{"compound": "AgGaSO", "space_group": "C2", "method": "r2SCAN+D4", "remark": "doubtful: a label or description may not fit the structure that was computed", "50th-percentile optical transition energy [eV]": 6.274}